{"compound": "intermetallic LiSc4Co2", "space_group": "R-3m, No. 166", "method": "PET-OMat-S (machine-learned potential)", "shear modulus (VRH average) [GPa]": 18.48, "VRH-averaged elastic modulus E [GPa]": 51.13, "C11 [GPa]": 97.74, "C12 [GPa]": 51.59, "C13 [GPa]": 67.80, "C33 [GPa]": 91.24}
{"compound": "Pb3CdSeTe3", "space_group": "Cm", "method": "GFN1-xTB (tight binding)", "shear modulus (VRH average) [GPa]": 28.65, "VRH-averaged elastic modulus E [GPa]": 75.92, "Voigt-Reuss-Hill Poisson ratio ν_VRH": 0.325, "polycrystalline P-wave velocity [km s⁻¹]": 3.573, "polycrystalline transverse sound velocity [km s⁻¹]": 1.819, "θD^el [K]": 198.3}
{"compound": "RbAgSiF6", "space_group": "P312, No. 149", "method": "DFT-r2SCAN", "shear modulus (VRH average) [GPa]": 7.32, "VRH-averaged elastic modulus E [GPa]": 20.24, "C11 [GPa]": 57.96, "C12 [GPa]": 49.95, "C13 [GPa]": 17.72}
{"compound": "La2MnPd3P4", "space_group": "P-4m2", "method": "SevenNet-0 (machine-learned potential)", "remark": "not the ground state", "shear modulus (VRH average) [GPa]": 22.55, "VRH-averaged elastic modulus E [GPa]": 62.32, "C11 [GPa]": 121.7, "C12 [GPa]": 85.71, "C13 [GPa]": 64.80, "C33 [GPa]": 118.0}
{"compound": "Ba2CoSeO6", "space_group": "Fm-3m, No. 225", "method": "PET-OMat-S (machine-learned potential)", "shear modulus (VRH average) [GPa]": 30.29, "VRH-averaged elastic modulus E [GPa]": 84.12, "C11 [GPa]": 129.7, "C12 [GPa]": 124.0, "C44 [GPa]": 87.91, "Voigt-Reuss-Hill Poisson ratio ν_VRH": 0.389}
{"compound": "In4GaAs4P", "space_group": "R3m, No. 160", "method": "PET-OMAD-S (machine-learned potential)", "shear modulus (VRH average) [GPa]": 26.37, "VRH-averaged elastic modulus E [GPa]": 68.46, "C11 [GPa]": 95.78, "C12 [GPa]": 37.48, "C13 [GPa]": 33.59, "C33 [GPa]": 108.3}
{"compound": "intermetallic Fe3Pb", "space_group": "P63/mmc, No. 194", "method": "SevenNet-0 (machine-learned potential)", "shear modulus (VRH average) [GPa]": 16.98, "VRH-averaged elastic modulus E [GPa]": 46.48, "C11 [GPa]": 76.50, "C12 [GPa]": 58.40, "C13 [GPa]": 46.14, "C33 [GPa]": 76.43}
{"compound": "niobium oxide NbO2", "space_group": "C2/m, No. 12", "method": "MACE-MPA-0 (machine-learned potential)", "shear modulus (VRH average) [GPa]": 40.31, "VRH-averaged elastic modulus E [GPa]": 111.8, "total energy with respect to the I41/a structure [meV per atom]": 35.49, "Voigt-Reuss-Hill Poisson ratio ν_VRH": 0.386, "polycrystalline P-wave velocity [km s⁻¹]": 6.642, "polycrystalline transverse sound velocity [km s⁻¹]": 2.862, "experiment": "NbO2 (tetragonal, I41/a): shear modulus = 97.7 GPa (298 K, Hill average from single-crystal constants, ultrasonic pulse), Poisson's ratio = 0.319 (296 K, Hill average from single-crystal constants, ultrasonic pulse), longitudinal speed of sound = 7.877 km/s (298 K, Hill average from single-crystal constants, ultrasonic pulse), transverse speed of sound = 4.041 km/s (296 K, Hill average from single-crystal constants, ultrasonic pulse)"}
{"compound": "intermetallic FePd4Mn4", "space_group": "C2/m, No. 12", "method": "PET-OMat-S (machine-learned potential)", "remark": "not the ground state", "shear modulus (VRH average) [GPa]": 43.39, "VRH-averaged elastic modulus E [GPa]": 115.6, "Voigt-Reuss-Hill Poisson ratio ν_VRH": 0.332, "polycrystalline P-wave velocity [km s⁻¹]": 4.434, "polycrystalline transverse sound velocity [km s⁻¹]": 2.223, "θD^el [K]": 302.8}
{"compound": "intermetallic CrMnRh4Al2", "space_group": "P4/mmm, No. 123", "method": "SevenNet-l3i5 (machine-learned potential)", "shear modulus (VRH average) [GPa]": 51.34, "VRH-averaged elastic modulus E [GPa]": 141.6, "C11 [GPa]": 304.8, "C12 [GPa]": 90.32, "C13 [GPa]": 188.7, "C33 [GPa]": 207.6}
{"compound": "manganese cobalt silicide Mn5CoSi6", "space_group": "Immm, No. 71", "method": "SevenNet-0 (machine-learned potential)", "remark": "not the ground state", "shear modulus (VRH average) [GPa]": 61.49, "VRH-averaged elastic modulus E [GPa]": 167.6, "Voigt-Reuss-Hill Poisson ratio ν_VRH": 0.363, "polycrystalline P-wave velocity [km s⁻¹]": 7.507, "polycrystalline transverse sound velocity [km s⁻¹]": 3.479, "θD^el [K]": 487.8}
{"compound": "Na2YBiTe4", "space_group": "P2/m", "method": "DFT-r2SCAN", "shear modulus (VRH average) [GPa]": 19.22, "VRH-averaged elastic modulus E [GPa]": 47.84, "Voigt-Reuss-Hill Poisson ratio ν_VRH": 0.244, "polycrystalline P-wave velocity [km s⁻¹]": 3.224, "polycrystalline transverse sound velocity [km s⁻¹]": 1.875}